Calculated properties

Q: What does DFT (r2SCAN) give for monoclinic Ta2Ti4C3S3 (space group No. 15)?
A: The states at the Fermi level is 0.37 per eV per atom.

Task: estimate the DFT (r2SCAN) result for tetragonal MnRu2Si (space group No. 123).
Answer: states at the Fermi level 0.30 per eV per atom

Q: What does DFT (r2SCAN) give for AgIn4Sn (space group Fddd)?
A: The states at the Fermi level is 0.43 per eV per atom.

Task: estimate the DFT (r2SCAN) result for BaAg4Al4 (space group P42/nmc).
Answer: states at the Fermi level 0.40 per eV per atom

Task: estimate the DFT (r2SCAN) result for cubic InCuNiTi (space group No. 216).
Answer: states at the Fermi level 0.46 per eV per atom

Q: What does DFT (r2SCAN) give for orthorhombic RuMoV6 (space group No. 38)?
A: The states at the Fermi level is 1.04 per eV per atom.

Task: estimate the DFT (r2SCAN) result for tetragonal MoSc2 (space group No. 129).
Answer: states at the Fermi level 0.76 per eV per atom

Task: estimate the DFT (r2SCAN) result for monoclinic Zn13V (space group No. 12).
Answer: states at the Fermi level 0.26 per eV per atom

Q: What does DFT (r2SCAN) give for orthorhombic AlAuYb (space group No. 62)?
A: The states at the Fermi level is 0.76 per eV per atom.

Q: What does DFT (r2SCAN) give for orthorhombic Pt3Sr7 (space group No. 62)?
A: The states at the Fermi level is 0.48 per eV per atom.

Task: estimate the DFT (r2SCAN) result for orthorhombic Ru6TiSi5 (space group No. 65).
Answer: states at the Fermi level 0.097 per eV per atom

Q: What does DFT (r2SCAN) give for orthorhombic Au3Mg2Sr (space group No. 63)?
A: The states at the Fermi level is 0.40 per eV per atom.

Q: What does DFT (r2SCAN) give for tetragonal Al2PtNi (space group No. 123)?
A: The states at the Fermi level is 0.40 per eV per atom.

Q: What does DFT (r2SCAN) give for orthorhombic Au2Ca (space group No. 74)?
A: The states at the Fermi level is 0.30 per eV per atom.

Task: estimate the DFT (r2SCAN) result for tetragonal InNi3 (space group No. 139).
Answer: states at the Fermi level 0.87 per eV per atom

Task: estimate the DFT (r2SCAN) result for Ta6RhSn (space group Pm-3).
Answer: states at the Fermi level 1.03 per eV per atom

Task: estimate the DFT (r2SCAN) result for tetragonal GaNi5Si (space group No. 123).
Answer: states at the Fermi level 0.71 per eV per atom

Task: estimate the DFT (r2SCAN) result for orthorhombic Rh2Ce3Ge2 (space group No. 57).
Answer: states at the Fermi level 1.06 per eV per atom

Q: What does DFT (r2SCAN) give for orthorhombic Cu2AsSe2S (space group No. 36)?
A: The states at the Fermi level is 0.56 per eV per atom.

Q: What does DFT (r2SCAN) give for monoclinic Zn2Cu3Sr2 (space group No. 12)?
A: The states at the Fermi level is 0.50 per eV per atom.

Task: estimate the DFT (r2SCAN) result for tetragonal AgPd6Mg2 (space group No. 136).
Answer: states at the Fermi level 0.38 per eV per atom

Task: estimate the DFT (r2SCAN) result for orthorhombic Ga10NiPr3 (space group No. 47).
Answer: states at the Fermi level 0.25 per eV per atom

Q: What does r2SCAN+rVV10 give for Ta2NbMoS8 (space group Pmm2)?
A: The states at the Fermi level is 0.22 per eV per atom.

Q: What does DFT (r2SCAN) give for monoclinic RhPtBa2O6 (space group No. 12)?
A: The states at the Fermi level is 0.34 per eV per atom.